Computed values

Task: estimate the DFT (r2SCAN) result for Co2NiGe6 (P-3m1) (spin-orbit: if heavy).
Answer: logarithmic moment ω_log of the Eliashberg spectral function at the r2SCAN level, after any spin-orbit correction 17.3 meV, defect-free London length λL calculated with r2SCAN, including the spin-orbit correction if any 44 nm, ξ0 (clean limit, r2SCAN + any SOC correction) 4894 nm and r2SCAN λ⟨ω²⟩ with spin-orbit correction where applied 153 meV²

Q: What does Boltzmann equation in r2SCAN+U give for Ca5Co2Sc2O12 (C2)?
A: The relative contribution of phonon coherences to the lattice thermal conductivity at 300 K (BTE, r2SCAN+U) is 13.35 % and the mean relative phonon linewidth at 300 K (r2SCAN+U) is 2.0 %.

Q: What does DFT (r2SCAN) give for Ta3Nb3V2Ir8Ge8 (Pmm2)?
A: The ρ_calc is 12.05 g cm⁻³, the ΔE vs. competing phases is 6 meV per atom and the cohesive energy is 6.53 eV/atom.

Task: estimate the strained cells' levels (r2SCAN, without spin-orbit coupling) result for Au2InAlTe4 (I222) (temperature: 600, bands: hse06, carriers: holes, doping: 19).
Answer: hole deformation potential 2.2 eV

Task: estimate the DFT (r2SCAN) result for ZrBeBC (P-3m1).
Answer: electrical resistivity of a square nanowire 8 nm wide at 300 K (r2SCAN) 51.2 μΩ·cm

Task: estimate the r2SCAN+rVV10 result for a (001) slab of MoReS3Cl (P-1).
Answer: surface energy γ 0.2 J/m²

Task: estimate the DFT (PBEsol) result for Cs2RbH3 (P-3m1).
Answer: calculated E_gap 2.4 eV

Task: estimate the r2SCAN+DMFT at 600 K with U = 7.5 eV, J = 0.82 eV and a fixed double counting, paramagnetic, with an assumed rate for phonons result for Mn2NiAl2B2 (Cmmm) (u: 7.5, j: 0.82, double counting: fixed, bands: r2scan, kelvin: 600) (remark: with mostly assumed scattering).
Answer: electrical resistivity ρ of the paramagnetic phase at 600 K from DMFT 86 μΩ·cm

Q: What does r2SCAN+rVV10 give for SrIn2As2 (P63/mmc)?
A: The ρ_calc is 5.52 g cm⁻³, the ΔE vs. competing phases is -61 meV per atom and the cohesive energy is 3.47 eV/atom.

Task: estimate the Boltzmann equation in PET-MAD, on a structure that the potential relaxed and DFT didn't result for magnesium oxide (MgO) (Fm-3m) (temperature: 300).
Answer: average κL at 300 K (MLIP, BTE) 53.96 W/(m·K), MLIP-BTE lattice thermal conductivity κL in the best-conducting direction at 300 K 53.96 W/(m·K), smallest principal value of the MLIP-based BTE lattice thermal conductivity tensor at 300 K 53.96 W/(m·K), MLIP-based Boltzmann-transport lattice thermal conductivity anisotropy (highest/lowest direction) at 300 K 1.00, average lattice thermal conductivity without isotope scattering at 300 K from the Boltzmann transport equation with a machine-learned interatomic potential 62.68 W/(m·K) and average phonon linewidth-to-frequency ratio at 300 K from the Boltzmann transport equation with a machine-learned interatomic potential 0.72 %
Measurements on it find a thermal conductivity of 36 W/(m K) (filler material).

Q: What does DFT (r2SCAN) give for LiGaNbN3 (P21)?
A: The bulk modulus K is 115 GPa.

Q: What does Boltzmann equation in r2SCAN+U give for KTl3Cu4O4 (C2) (temperature: 300)?
A: The r2SCAN+U BTE mode-averaged phonon linewidth normalized by frequency at 300 K is 8.05 %.

Q: What does r2SCAN+rVV10 give for MgP4Te (Pmn21)?
A: The calculated EP at the smallest direct gap is 0.82 eV.

Q: What does DFT (r2SCAN) give for monoclinic molybdenum dioxide (P21/c)?
A: The width of the energy window where the principal components of Re ε differ in sign is 0.00 eV, the chroma is 26, the CIELAB lightness is 55, the CIELAB a* is 23, the CIE b* is 12 and the minimum ħω_p over polarizations is 1.79 eV.

Q: What does DFT (r2SCAN) give for Pt4IrSe4 (P21/c)?
A: The modulus of rigidity is 52 GPa and the modulus of elasticity in tension is 140 GPa.

Q: What does hybrid DFT (HSE06) give for monoclinic AlNbO4 (C2/m)?
A: The calculated E_gap is 5.2 eV.